Formula	Symmetry	Case	Functional	Net p spin on the atom (in its PAW sphere) [electrons]
monoclinic HfO2	P2_1/c	(Sc_{Hf} + Zr_{Hf}) complex, charge 0, spin 1/2, about C1 symmetry, nucleus: O with 3 Hf at 2.03 to 2.16 Å, 2.76 Å from the atom with the most spin	hybrid DFT (HSE06)	0.047